PBEsol ΔSCF on r2SCAN+rVV10 geometries run on clean Rh(111), surface Rh atom (bonded to 9 Rh, and to B of the adsorbate; 0.1 Å below the adsorbate-free surface's top heavy atom) beside intact adsorbed BCl3, adsorption density 1.01 nm⁻² (remark: its lab check passed, but had no case like this; at best metastable, as a reacted form is lower) finished: core-level Rh 3d5/2 binding energy (from the Fermi level, calibrated to one measured line) = 306.99 eV, core-level Rh 3d5/2 binding-energy shift (relative to the substrate's own line) = -0.22 eV